Calculated properties

Calculations on the AlMg(10-10) surface [R-3m] (8.8 Å film) with GGA-PBE yield a γ_surf of 0.7 J/m2.

With r²SCAN, we obtain for the BeInN(001) surface [Cmce] (5.0 Å film) (remark: doubtful: it includes the strain energy of another functional's geometry) a γ_surf of 1.4 J/m2.

Calculations on the CuInSe₂(11-20) surface [R3m] (4.1 Å film) with r²SCAN (remark: doubtful: it includes the strain energy of another functional's geometry) yield a γ_surf of 0.3 J/m2.

With PET-MAD-S 1.6 (machine-learned potential), we obtain for the tetragonal AgCs₂F₄(001) surface (22.2 Å film) a γ_surf of 0.1 J/m2.

Calculations on the Ga₂H₂Sr(11-20) surface [P-3m1] (8.9 Å film) with SevenNet-0 (machine-learned potential) yield a γ_surf of 0.5 J/m2.

With PBE+D4, we obtain for the FK(001) surface [Fm-3m] (8.1 Å film) a γ_surf of 0.2 J/m2.

With GGA-PBEsol, we obtain for the C₂NbTi(110) surface [P4/mmm] (8.8 Å film) a γ_surf of 1.7 J/m2.

With GGA-PBE, we obtain for the (010) surface of CoCuAl2 [Cmmm] (14.0 Å film) (remark: doubtful: it includes the strain energy of another functional's geometry) a γ_surf of 1.9 J/m2.

Calculations on the β-NOTa(001) surface [P2₁/c] (7.7 Å film) with GGA-PBEsol (remark: doubtful: it includes the strain energy of another functional's geometry) yield a γ_surf of 1.9 J/m2.

Calculations on the GeSiTa(010) surface [Fdd2] (8.7 Å film) with GGA-PBE (remark: doubtful: it includes the strain energy of another functional's geometry) yield a γ_surf of 1.8 J/m2.

Calculations on the (100) surface of CdSb2 [Pna21] (17.0 Å film) with PBE+D3(BJ) (remark: doubtful: it includes the strain energy of another functional's geometry) yield a γ_surf of 0.4 J/m2.

With r2SCAN+rVV10, we obtain for the InSb(110) surface (9.2 Å film) (remark: doubtful: it includes the strain energy of another functional's geometry) a γ_surf of 0.5 J/m2.

With r²SCAN, we obtain for the (110) surface of C49 HfSi2 [Cmcm] (7.1 Å film) (remark: doubtful: it includes the strain energy of another functional's geometry) a γ_surf of 2.0 J/m2.

Calculations on the Al₅As₆Ga(10-10) surface [P31m] (12.1 Å film) with r2SCAN+D3(BJ)-ATM (remark: doubtful: it includes the strain energy of another functional's geometry) yield a γ_surf of 0.9 J/m2.

With GGA-PBEsol, we obtain for the ordered GaP₀.₅As₀.₅(100) surface [Pmn2₁] (3.9 Å film) a γ_surf of 0.6 J/m2.

With LDA, we obtain for the O₅Ta₂(010) surface [Pmmn] (19.7 Å film) (remark: doubtful: it includes the strain energy of another functional's geometry) a γ_surf of 1.0 J/m2.

Calculations on the Al₅Zn₂(100) surface [C2/m] (9.4 Å film) with GGA-PBE yield a γ_surf of 0.8 J/m2.

With GGA-PBEsol, we obtain for the C40 Si₂Ta(0001) surface [P6₄22] (8.7 Å film) a γ_surf of 2.6 J/m2.

With MACE-MPA-0 (machine-learned potential), we obtain for the O₂Sn(010) surface [Pbca] (14.5 Å film) a γ_surf of 1.2 J/m2.

Calculations on the PtRu₃(111) surface [Pm-3m] (8.8 Å film) with GGA-PBEsol yield a γ_surf of 2.6 J/m2.

With GGA-PBEsol, we obtain for the ordered CdS₀.₅Se₀.₅(11-20) surface [P3m1] (8.6 Å film) (remark: doubtful: it includes the strain energy of another functional's geometry) a γ_surf of 0.3 J/m2.

Calculations on the Mg₂O₃Zn(010) surface [Immm] (8.6 Å film) with PBE+D3(BJ) (remark: doubtful: it includes the strain energy of another functional's geometry) yield a γ_surf of 1.3 J/m2.

Calculations on the MgN₂Si(11-20) surface [R3m] (9.3 Å film) with SevenNet-0 (machine-learned potential) yield a γ_surf of 0.9 J/m2.

Calculations on the scheelite-type INaO₄(001) surface (11.7 Å film) with PET-MAD-S 1.6 (machine-learned potential) yield a γ_surf of 0.3 J/m2.

With PBE+D3, we obtain for the (010) surface of Ge7C [Cm] (7.6 Å film) (remark: doubtful: it includes the strain energy of another functional's geometry) a γ_surf of 0.9 J/m2.

With GGA-PBEsol, we obtain for the (100) surface of rutile GeO2 [P42/mnm] (11.1 Å film) a γ_surf of 1.1 J/m2.

Calculations on the (100) surface of RuCoSi2 [P21] (9.1 Å film) with optB88-vdW (remark: doubtful: it includes the strain energy of another functional's geometry) yield a γ_surf of 2.4 J/m2.

Calculations on the trigonal Te(0001) surface [P3₁21] (4.0 Å film) with r²SCAN yield a γ_surf of 0.4 J/m2.

Calculations on the body-centered cubic Au(111) surface (13.1 Å film) with WC (remark: doubtful: it includes the strain energy of another functional's geometry) yield a γ_surf of 1.2 J/m2. When Au (fcc, Fm-3m) is measured, the mean surface energy is 1.4 J/m² (solid surface tension).

Calculations on the ordered Zr₀.₅Ti₀.₅N(11-20) surface [R-3m] (6.3 Å film) with r²SCAN yield a γ_surf of 2.8 J/m2.

Calculations on the c-AsB(110) surface (8.5 Å film) with GGA-PBE yield a γ_surf of 1.4 J/m2.

With PET-OMAD-S (machine-learned potential), we obtain for the (001) surface of rock-salt PbSe [Fm-3m] (15.6 Å film) a γ_surf of 0.2 J/m2.